InSc₈ZnZr₂ (No. 139) was studied in HSEsol, where its density of states N(E) averaged over approximately EF ± 0.4 eV equals 0.960 states/eV per atom.